Simulation summary

With RPBE ΔSCF on r2SCAN+rVV10 geometries, we obtain for a surface Mo atom (bonded to 10 Mo, and to N of the adsorbate; 0.1 Å above the adsorbate-free surface's top heavy atom) beside reacted N2O (split into N2 (on Mo) and O (on Mo)) on adsorbate-free Mo (110) facet (coverage 0.89 per nm²) (remark: other products may be lower) a core-level Mo 3d5/2 binding energy (from the Fermi level, calibrated to one measured line) of 227.89 eV and a core-level Mo 3d5/2 binding-energy shift (relative to the substrate's own line) of -0.01 eV. Calculations on a Mo atom (in Cl3MoO; bonded to O and 3 Cl, and to O of the surface) of reacted MoOCl4 (split into Cl3MoO (on O and Ti) and Cl (on Ti)) on bare TiO2 anatase (101) surface (coverage 0.86 per nm²) with HSE06 ΔSCF on r2SCAN+rVV10 geometries (remark: its lab check passed, but had no case like this; its calibration, in a metal, may not carry over; other products may be lower; less sure, as electrons probably drifted into a level that the hole pulls down; functionals disagree widely; less sure for a transition metal in a compound) yield a core-level Mo 3d5/2 binding energy (from the vacuum level of the adsorbate-free surface, calibrated to one measured line) of 239.18 eV. With HSE06 ΔSCF on r2SCAN+rVV10 geometries, we obtain for a Mo atom (in MoO2; bonded to 2 O, and to 3 O of the surface) of the adsorbed product of the step MoO2Cl* → MoO2* + Cl* (earlier: MoO2Cl2 dissociates at its bond to Cl) on pristine wurtzite ZnO(10-10) (coverage 0.75 per nm²) (remark: its lab check passed, but had no case like this; its calibration, in a metal, may not carry over; the product may have lower forms; less sure, as electrons probably drifted into a level that the hole pulls down; functionals disagree widely; less sure for a transition metal in a compound) a core-level Mo 3d5/2 binding energy (from the vacuum level of the adsorbate-free surface, calibrated to one measured line) of 237.73 eV. Calculations on a Mo atom (in ClMoO2; bonded to 2 O and Cl, and to 3 O of the surface) of the adsorbed product of the step O-H* + MoO2Cl2 → O-MoO2Cl* + HCl on hydroxylated MgO(111) (13.1 bridging OH/nm²) (coverage 1.09 per nm²) with PBEsol ΔSCF on r2SCAN+rVV10 geometries (remark: its lab check passed, but had no case like this; its calibration, in a metal, may not carry over; the product may have lower forms; less sure, as electrons probably drifted into a level that the hole pulls down; functionals disagree widely; less sure for a transition metal in a compound) yield a core-level Mo 3d5/2 binding energy (from the vacuum level of the adsorbate-free surface, calibrated to one measured line) of 234.39 eV.